## lead thiosilicate in P21/m
HSE06 results
computed smallest direct gap: 2.583 eV

## WTaN2 in Pmn21
WC results
computed band gap: 0.00 eV

## GeCdZn5Se7 in R3m
r2SCAN results
computed band gap: 1.03 eV

## TiCdAg2Te4 in I-42m
HSE06 results
remark: doubtful
mean electron effective mass: 0.80 m_e

## TlK2RbBr4 in P2/m, +1.2% biaxial strain in the (001) plane
TASK results
computed band gap: 5.87 eV

## BaSrPdGa in R3m, at 2 GPa
HSE03 results
lowest optical phonon at the zone centre (negative if imaginary): 56.18 cm⁻¹

## SnSi5 in I-4m2, +3% uniaxial strain along [001], other dimensions held
r2SCAN results
mean distance to the nearest neighbour: 2.432 Å
shortest distance from Sn to its first shell of neighbours: 2.577 Å
longest distance from Sn to its first shell of neighbours: 2.577 Å

## Al5MoTi2 in Pmm2
MS-B86bl results
formation energy: -0.33 eV/atom

## Tl3IBr2 in Immm
BEEF-vdW results
bulk modulus: 12 GPa

## SnGe2C in R3m, +1% biaxial strain in the (0001) plane
r2SCAN results
volume: 19.7 Å³/atom

## shirokshinite (K0.5Na0.5MgSi2O5F), -4.5% uniaxial strain along [100], other dimensions held
PBEsol results
remark: without LO-TO splitting
highest zone-center phonon frequency: 1135 cm-1

## ordered Rb0.5K0.5Br in R-3m
evGW0@r2SCAN results
computed band gap: 7.53 eV

## Nb4TiTaSi4 in P4/m
SOGGA results
volume: 15.3 Å³/atom

## AgSe2O5 in C2/c
vdW-DF2 results
volume: 16.8 Å³/atom

## PdIrMg4Ge2 in P-6m2
HSE06 results
computed band gap: 0.00 eV

## ordered CaGa0.5Al0.5 in R3m
HSE06+D3(BJ) results
volume: 29.0 Å³/atom

## Sc2Sr3O5S in P4/mmm
HSE06 results
computed smallest direct gap: 4.673 eV

## Au4Te2SeS in Cm
HSE03+SOC results
remark: doubtful: it relaxed to a cell whose proportions differ from the given one's by over 8%
computed band gap: 0.00 eV

## Cs2NiF5 in P4/mmm, -2.4% uniaxial strain along [001]
r2SCAN results
volume: 20.7 Å³/atom

## ordered Zr0.5Ti0.5C in P4/mmm
PBEsol results
volume: 11.4 Å³/atom

## NbCa2O4 in I4/mmm
HSE06 results
bulk modulus: 148 GPa

## 3C-aluminum nitride, +4.5% uniaxial strain along [001]
GW (G0W0@HSE06) results
computed band gap: 5.14 eV
expt.: unstrained AlN (zincblende, F-43m): band gap 5.34 eV

## Rh2CaGe2 in I4/mmm
PBEsol results
density of states within about 0.2 eV of the Fermi level: 0.315 states/eV per atom
Drude plasma energy (mean over directions): 4.296 eV
Drude plasma energy (in the basal plane): 3.765 eV
Drude plasma energy (along c): 5.198 eV
resistivity times mean free path, ρλ (mean over directions): 17.98 10⁻¹⁶ Ω m²
resistivity times mean free path, ρλ (in the basal plane): 21.36 10⁻¹⁶ Ω m²

## ordered MgGeP1.5As0.5 in C2
HSE06 results
formation energy: -0.37 eV/atom